When wurtzite CdS (P63mc) is calculated with DFT-LDA, the bulk modulus is 76 GPa. Experimentally, CdS (P63mc) has a bulk modulus of 62.7 GPa (greenockite, single crystal, 298 K, adiabatic).
We ran DFT (PBEsol) on Sr2CN2F2 (P-3m1) and found that its lowest optical phonon at the zone centre (negative if imaginary) is 70.80 cm⁻¹.
We ran DFT-LDA on Mo2IrO6 (P-3m1) (remark: not the ground state) and found that its density of states within about 0.2 eV of the Fermi level is 0.444 states/eV per atom, its spin polarisation near the Fermi level is -48.35 % and its largest spin moment on one atom is 1.503 μB.
When Ca2Zn4AlSi3 (C222) is calculated with SG4, the volume is 17.7 Å³ per atom.
When Rb2Ag2HfSe4 (C222) (on the lattice of Rb2Ag2HfS4) is calculated with MACE-MPA-0 (machine-learned potential), the shear modulus (Hill average) is 11.22 GPa, the Young's modulus (Hill average) is 29.26 GPa, the Poisson's ratio (Hill average) is 0.304, the longitudinal speed of sound in a polycrystal is 2.667 km/s, the transverse speed of sound in a polycrystal is 1.415 km/s and the elastic Debye temperature is 153.2 K.
We ran HISS on Na2NiCl5 (I4mm) (remark: doubtful: it relaxed to a cell whose proportions differ from the given one's by over 8%) and found that its calculated band gap is 1.94 eV.
We ran SevenNet-l3i5 (machine-learned potential) on NaUSe4 (R-3m) (remark: doubtful: it relaxed to a cell whose proportions differ from the given one's by over 8%; without LO-TO splitting) and found that its highest zone-center phonon frequency is 203 cm⁻¹.
We ran TM on W2NbAl5 (I4/mmm) and found that its density of states within about 0.2 eV of the Fermi level is 0.532 states/eV per atom.